cerium-doped wurtzite ZnO (4.17% of the cation sites) with 4.17% compensating cation vacancies, zero stress, one Zn<sub>44</sub>Ce<sub>2</sub>O<sub>48</sub> special quasirandom structure (SQS); HSE06 (remark: not checked against measurements); static permittivity perpendicular to c (at fixed strain): 10.05; static permittivity along c (at fixed strain): 10.88
wurtzite GaN with Be on 16.7% of the cation sites and Hf on 16.7% of the cation sites, stress-free, one quasi-random Ga32Be8Hf8N48 cell; PBEsol (remark: not checked against measurements); static permittivity perpendicular to c (at fixed strain): 11.51; static permittivity along c (at fixed strain): 15.42
indium-doped wurtzite ZnO (8.33% of the cation sites) with 4.17% compensating cation vacancies, zero stress, one Zn<sub>42</sub>In<sub>4</sub>O<sub>48</sub> special quasirandom structure (SQS); r²SCAN+rVV10 (remark: not checked against measurements); static permittivity perpendicular to c (at fixed strain): 8.91; static permittivity along c (at fixed strain): 11.92